First-principles data

crystal	symmetry	system	method	theoretical electronic band gap [eV]
Cu2InSn	No. 38	-	hybrid DFT (HSE06)	0.0
BaSr2Ca3	P4/mmm	+1% biaxial strain in the (100) plane	hybrid DFT (HSE06)	0.0